DFT results

1. AuCaBa2 (11-20) surface [R3m, #160], 6.7 Å film: HSE06 hybrid DFT work function 2.45 eV
2. AgMo5 (110) surface [C2/m, #12], 7.7 Å film: r2SCAN meta-GGA work function 3.93 eV
3. BaLa2Se3 [P-3m1], (10-10) surface, 15.0 Å film: r²SCAN+rVV10 work function 3.36 eV
4. HfCuSi2, (100) film, about 7 Å thick: HSE06 hybrid DFT work function 4.37 eV
5. Pt7SnSb2 [I4/mmm], (100) surface, 7.9 Å film: rev-vdW-DF2 work function 4.85 eV
6. TiRh3, (111) film, about 13 Å thick, with Zn for the outermost Rh: r2SCAN meta-GGA work function 4.74 eV
7. GaIrYLa (010) surface [Amm2, #38], 4.2 Å film: HSE06 hybrid DFT work function 2.17 eV
8. In2Sc3Se6 (010) surface [C2/m, #12], 17.3 Å film: r2SCAN meta-GGA work function 5.10 eV
9. Ag2ClF2 [Fddd], (001) surface, 9.5 Å film: DFT (PBEsol) work function 6.32 eV
10. Al4CuPdY2 (010) surface [Amm2, #38], 8.5 Å film: DFT (PBEsol) work function 4.02 eV
11. Pd4Nb5As4, (110)-cut slab, about 7 Å thick, with Ni for the outermost Pd: optB88-vdW work function 4.46 eV
12. AlPt4Sc2Ge (010) surface [Amm2, #38], 8.8 Å film: r²SCAN+SOC work function 4.06 eV